Calculated properties

LDA gives neutral V_Ga (site 2 of 2) in MgAg5Ga6 (C2/m, No. 12) (36-atom cell, from the pure elements) (remark: doubtful: it includes the strain energy of another functional's geometry) a formation energy of 0.6 eV.

HSE predicts that neutral H_i in FeIr2 (P2_1/m, No. 11) (24-atom cell, Ir-rich) (remark: doubtful: it includes the strain energy of another functional's geometry) has a formation energy of 0.7 eV.